Simulation summary

## Ag$_2$GaBSe$_4$ in I-4, #82
DFT (PBEsol) results
average electron effective mass: 0.09 m_e

## BiSbTe in C2/m, #12, external pressure of 1 GPa
HSE06+D3(BJ) results
atomic volume: 31 A^3/atom

## LiCuGa$_2$Se$_4$ in I-4, #82, uniaxial strain ∥ [110]: +1.5%
vdW-DF results
computed electronic band gap: 0.6 eV

## Zr$_2$InC in R-3m, #166
r2SCAN+rVV10 results
heat of formation: -0.9 eV per atom

## LaAlSeS in Pm, #6, +1.6% (001) biaxial strain, out-of-plane dimension fixed
PET-OMAD-S (machine-learned potential) results
E$_{strained}$ − E$_{unstrained}$: 5.008 meV/atom
mean in-plane stress σ$_∥$ (positive = tensile): 2.095 GPa

## Ni$_4$BP in P4/mmm, #123
DFT (PBEsol) results
minimum optical phonon frequency ω$_{min}$ at the Γ point (imaginary modes negative): 148.4 cm-1
ab-plane electron-phonon resistivity at room temperature: 10.15 uOhm cm
phonon resistivity ρ$_{ph}$ parallel to c at room temperature: 8.034 uOhm cm
λ$_{ep}$: 0.312
electron mean free path at room temperature: 12.29 nm

## BaSr2V2O8 in R3m
r2SCAN meta-GGA results
average electron effective mass: 2.17 m_e

## 21R-silicon carbide in R3m, #160
PET-OMAD-S (machine-learned potential) results
orientation-averaged phonon thermal conductivity at room temperature: 380.3 W/(m K)
in-plane (⊥ c) lattice thermal conductivity at room temperature: 415.9 W/(m K)
lattice thermal conductivity in the c direction at room temperature: 309.3 W/(m K)
direction-averaged lattice contribution to the thermal conductivity at room temperature with every element isotopically pure: 427.4 W/(m K)
experiment: SiC (4H, P63mc): thermal conductivity = 345 W/(m K) (single crystal, along c, 300 K, semi-insulating); SiC (6H, P63mc): thermal conductivity = 4.9 W/(cm K) (single crystal, in the basal plane, 300 K, n-type, N impurity 1e17 per cm3, longitudinal heat flow); SiC (phase not stated): thermal conductivity = 4.9 W/(cm K), or 490 W/(m K) (300 K)